{"formula": "In4PAs2Sb", "sg": "P-4m2, #115", "xc": "MACE-MPA-0 (machine-learned potential)", "volume [Å³ per atom]": 30.4}
{"formula": "CH3N3O2Se", "sg": "P-1", "case": "+1.6% biaxial strain in the (010) plane", "xc": "r2SCAN+D3(BJ)", "volume [Å³ per atom]": 11.8}
{"formula": "B6NAs5", "sg": "Pmm2, #25", "xc": "r2SCAN meta-GGA", "volume [Å³ per atom]": 12.3}
{"formula": "ZnPb4S2Se3", "sg": "I-4m2, #119", "xc": "GGA-PBEsol", "volume [Å³ per atom]": 32.7}
{"formula": "SnGeSeTe", "sg": "Pm, #6", "case": "under biaxial strain of +3% in the (001) plane", "xc": "DFT-LDA", "volume [Å³ per atom]": 27.3}
{"formula": "Rb2LiInH6", "sg": "Fm-3m, #225", "xc": "HSE12", "volume [Å³ per atom]": 14.4}
{"formula": "Mg2ZnCdO4", "sg": "C2/m", "xc": "GGA-PBEsol", "volume [Å³ per atom]": 10.4}
{"formula": "LiAcFeH6", "sg": "P3m1, #156", "xc": "GGA-PBEsol", "volume [Å³ per atom]": 9.6}